Si, gold–chromium complex (Au$_{Si}$–Cr$_{i}$), charge +1, spin 1, about C3v symmetry, nucleus: Si with 4 Si at 2.34 to 2.41 Å and 1 Cr at 2.50 Å, 2.5 Å from the atom with the most spin, mean of 3 alike by DD-PBE0 on HSE06 geometries (remark: may be spin-contaminated) => atomic spin population (Voronoi partitioning) 0.042 electrons